DFT-PBEsol predicts that a freestanding [111]-oriented nanowire, 1.26 nm in diameter, of CoAl [Pm-3m, No. 221] (modeled as a periodic Al27Co27 cell of 54 atoms) (remark: functionals differ widely on its moments) has a largest atomic moment, m_max of 0.59 μ_B, a lowest site magnetic moment (largest moment taken as positive) of -0.01 μ_B and a net total of the atom-resolved magnetic moments (54-atom cell) of 7.98 μ_B. HISS predicts that oxygen vacancy (V_O) in low-density amorphous InGaZnO4 (ρ = 5.53 g/cm³) (model 2 (168 atoms/cell), Fermi level at EC, reservoir ½O2) (remark: a learned potential made the glass; not checked against measurements) has a ΔEf(min) + ΔEm(long-range) for charge state +2 of 5.10 eV.